Simulation summary

| Crystal | Symmetry | Case | Theory | Remark | Result |
|---|---|---|---|---|---|
| 4H-SiC | - | tin substituting for carbon, 4H, hexagonal C site, charge state +1, 1 unpaired electron, defect concentration 1×10²⁰ cm⁻³, free-carrier scattering neglected | r2SCAN + T-matrix and Boltzmann transport | this method missed its lab check on dopants that give free carriers; the defect's scattering is probably a little low; leaves out scattering by the defect's spin or reorientation; rough, as its electronic state depends on the k-points | κ_L (⊥ c, 300 K) 123 W/m-K; c-axis lattice thermal conductivity κ_L at 300 K 118 W/m-K |
| AlHF_ads → AlH_ads + F_ads on aluminum-terminated RuAl(100) | - | - | optB88-vdW//rev-vdW-DF2 | the same calculation in rev-vdW-DF2 missed its lab check | E_a from the adsorbed reactant 0.53 eV |
| capacitor at V = 0 (film: wurtzite Ga0.67Sc0.33N (0001), both electrodes: TiN (111) with Ti termination) | - | 8 cation planes thick, ordered alloy with zigzag chains of the rarer cation, rock-salt TiN strained to fit the film, single domain, at the interface that the polarization points toward | r2SCAN+rVV10 | not checked against measurements; an interface reacted; the film reconstructed here | 2D density of N(film)···Ti(electrode) close contacts 31.7 per nm²; shortest N(film)–Ti(electrode) distance 1.98 Å; average N(film)–Ti(electrode) contact distance 2.03 Å; 2D density of Ga(film)···Ti(electrode) close contacts 21.1 per nm²; shortest Ga(film)–Ti(electrode) distance 2.72 Å; average Ga(film)–Ti(electrode) contact distance 3.11 Å |
| low-density a-InGaZnO4 (ρ = 4.75 g/cm³) | - | In atom (bonded to 5 O; to 6 O without the defect; 2.54 Å from the defect) at an O vacancy holding one H (charge +1; as H on metal; the missing O was bonded to 2 In, 1 Ga and 1 Zn; nearest metals Ga at 2.0 Å, In at 2.0 Å, In at 2.5 Å, Zn at 2.8 Å and Zn at 3.5 Å) | HSE06 on r2SCAN geometries | such values missed their lab check, which had only other elements; a learned potential made the glass | ¹¹⁵In quadrupolar coupling constant C_Q 301 MHz |
| HCl adsorbed on Si(111), with one OH on each top Si atom | - | coverage 0.87 per nm², intact | HSE06-D3//r2SCAN+rVV10 | not checked against measurements; partly dissociated, with a bond stretched by over 18%; an idealized termination | adsorption energy (negative if bound) -0.54 eV |
| aqueous conversion of [CrF2(H2O)3] (square pyramidal, quintet) to [CrF2(H2O)2] (square planar, quintet) | - | equation balanced using liquid H2O | LC-ωPBE-D3(BJ)/SMD//B3LYP-D4 with no outer waters | not checked against measurements | ΔG° at 25 °C -5.3 kJ mol⁻¹ |
| the gas-phase oxidative addition Rh(CH2CHCH2)(CO)2 + H2 → RhH2(CH2CHCH2)(CO)2 | - | - | ωB97X-D3(BJ) | a species has a lower, rearranged form | ΔS of reaction at 1 bar and 298 K -117.5 J/(mol K); change in zero-point energy on reaction 17.7 kJ mol⁻¹ |
| the gas-phase ion-pair formation e⁻ + HfCpMe3 → HfMe3⁺ + Cp⁻ + e⁻ | - | - | ωB97M-V//ωB97X-D3(BJ) | not checked against measurements | thermochemical threshold at 0 K 9.20 eV |
| KAu4Sn2 intermetallic | I-4c2 | cell and coordinates from the r²SCAN meta-GGA | r2SCAN+SOC + Boltzmann transport with a constant relaxation time | the same calculation in r2SCAN missed its lab check on Hall coefficients for a constant mean free path | low-field Hall coefficient R_0 for H ∥ a at T = 295 K -3.19 ×10⁻¹⁰ m³/C; initial slope dρ_H/dB of the ordinary Hall resistivity at 295 K for B ∥ c (negative if electron-like) 11.1 ×10⁻¹⁰ m³/C; 295 K ordinary Hall coeff. (low field, avg. over directions, − for electrons, + for holes) 1.56 ×10⁻¹⁰ m³/C |
| bimolecular gas-phase addition step H2 + MoO2F2 → MoH(O)(OH)F2 | - | - | PBE0-D3(BJ)//ωB97X-D3(BJ) | not checked against measurements | activation enthalpy at 298 K relative to the separated reactants on the singlet surface 146.9 kJ mol⁻¹ |
| surface decomposition of CH3NH* to CH2NH* + H* on the Al termination of θ-CuAl2(001) | - | - | RPBE//rev-vdW-DF2 | not checked against measurements | ΔE of reaction with adsorbates at infinite separation 0.12 eV |
| amorphous WO3 with 4.1 OH per nm² (a model of tungsten's native oxide) | - | reaction O-H* + MoCl5 → O-MoCl4* + HCl at a full inhibitor layer of butylphosphonic acid (bound by BuPO3H2 + OH* → PC4H10O3* + H2O; 1.4 per nm²), less one molecule per cell,, 1.46 nm² cell, gas at 10 Pa | transition-state theory on rev-vdW-DF2//r2SCAN+rVV10 | not checked against measurements; one patch of a glass that a learned potential made; with estimated vibrations | lg(r_net / s⁻¹) per site, competing pathways excluded, T = 250 °C 1.2; lg(r_net / s⁻¹) per site, competing pathways excluded, T = 400 °C 0.7; lg(r_net / s⁻¹) per site, competing pathways excluded, T = 550 °C 0.4 |
| reactant complex of the gas-phase ligand exchange Ni(CH2CHCH2)Cp + Zn(C2H5)2 → Ni(C2H5)Cp + Zn(CH2CHCH2)(C2H5) | - | 2S+1 = 1 | ωB97X-D3(BJ) | - | S − S(separated reactants) at 298 K and 1 bar -185.8 J/(mol K); overall charge on the first reactant's atoms by Hirshfeld (stockholder) partitioning 0.11 e |
| t-phase ZrO2 (P42/nmc) with 3.12% Sr (cation-site basis) and 1.56% compensating O vacancies (O-site basis) | - | epitaxial constraint: polar phase (111), biaxial strain -1%, orientation of lowest energy for this phase, 1 SQS, Zr31SrO63 | r2SCAN meta-GGA | not checked against measurements; the tetragonal cell is distorted, and is tetragonal only on average | ⟨ε_∞⟩ 4.98 |
| amorphous In-Zn oxide (In:Zn = 1:3) | - | Zn atom (bonded to 4 O; 3.02 Å from the defect) at an O vacancy holding two H (charge 0; as two H on metals; the missing O was bonded to 1 In and 3 Zn; nearest metals Zn at 1.9 Å, Zn at 2.1 Å, Zn at 2.2 Å, In at 2.3 Å and Zn at 3.0 Å) | r2SCAN meta-GGA | such values missed their lab check; a learned potential made the glass | ⁶⁷Zn quadrupolar coupling constant C_Q 9.5 MHz; asymmetry η_Q of the quadrupole coupling tensor 0.81 |
| GaAs (F-43m) with a substitutional sulfur concentration of 1.4×10²¹ cm⁻³ (6.25% of the arsenic sublattice) | - | regularly spaced neutral dopants, constrained to the pristine r2SCAN cell, no SO coupling | r2SCAN meta-GGA | the same calculation in HSE06 missed its lab check | calculated Δ(E_C − E_V) of the pristine host with the same density n of jellium-compensated electrons -0.008 eV |
| dissociation step *CH3NH2 → *CH3 + *NH2 on the (111) facet of Ir | - | - | rev-vdW-DF2 | this method missed its lab check; a stray imaginary mode, so a lower structure may lie near | E_a from the adsorbed reactant 2.52 eV; E_TS relative to the gas-phase reactant 0.99 eV |
| amorphous 1:1:2 indium-gallium-zinc oxide | - | O atom (bonded to 1 In, 1 Ga and 1 Zn; 2.81 Å from the defect) at interstitial H (charge -1; as H on metal; nearest metals Zn at 1.7 Å, In at 1.9 Å, Ga at 2.9 Å, Zn at 3.4 Å and Zn at 3.5 Å) | LAK on r2SCAN geometries | such values missed their lab check; a learned potential made the glass; usually not the lowest form at this charge | C_Q(¹⁷O) 4.29 MHz |
| antipolar Pbca phase of Hf0.5Zr0.5O2 with 12.5% of the cations replaced by Al, another 6.25% by Si and 3.12% of the O atoms removed for charge compensation | - | unstressed, disorder represented by a single Hf13Zr13Al4Si2O62 quasirandom cell | r2SCAN+rVV10 | - | ECN(Si) 4.4; average length of bonds to Si 1.681 Å; ECN(O) 2.9; average length of bonds to O 2.037 Å |
| Σ83 (735)[11-2] symmetric tilt grain boundary in bcc W | - | - | DFT (PBEsol) | not checked against measurements | work of separation of the interface 5.21 J/m^2 |
| one Mo atom on free-standing pristine monolayer 1T-PtS2 | - | at its deepest site | r2SCAN+rVV10 | - | atom-to-midplane distance of the sheet 0.48 Å; net atomic charge of Mo from Bader analysis 1.48 e; Hirshfeld moment on Mo 1.25 μ_B; spin moment of the whole cell (N↑ − N↓) 2 μ_B; minimum Mo–S distance 2.27 Å; minimum Mo–Pt distance 2.55 Å |
| gaseous IrCl3(OH)⁻ | - | anion of: trichloro(hydroxo)iridium | ωB97M-V//ωB97X-D3(BJ) | - | ground-state multiplicity 3 |
| CeO2 | Fm-3m | fluorite-type structure, in shear on (001) along [110], other stresses relaxed | r2SCAN meta-GGA | past the first instability in r2SCAN; on a coarse k-mesh that may miss the band edges | bandgap at the r2SCAN peak stress 2.28 eV |
| (0001) face of beta-Si3N4 carrying 6.0 NH2 sites and 6.0 NH sites per nm² | - | band of the Si-N stretch of NH2 bonded to Si (mixed with the motion of the slab's own bonds; 3 modes per cell) at the reacting site before the step N-H* + Hf(NMe2)4 → N-Hf(NMe2)3* + HNMe2, 1.5 nm² per periodic cell | r2SCAN+rVV10 | such values missed their lab check in r2SCAN+rVV10 | ν̃_harm of the band's lowest-wavenumber component 825 cm⁻¹; maximum harmonic wavenumber among the band's modes 845 cm⁻¹; harmonic vibrational wavenumber for light polarised along the surface normal 845 cm⁻¹; harmonic vibrational frequency (E ∥ surface) 830 cm⁻¹ |